| Formula | System | Method | Remark | Isotropic C-13 hyperfine coupling of the atom with the largest spin density, charge state -1 [MHz] |
|---|---|---|---|---|
| interstitial C near the interface of SiO2 on 4H-SiC(11-20) | 4.7 Å into the amorphous SiO2 from interface 1, bonded to 2 O + 1 Si at charge +2, bonded to 1 O + 2 Si at charge -2 | HSE06 | one site in one model; this method missed its lab check | 66.6 |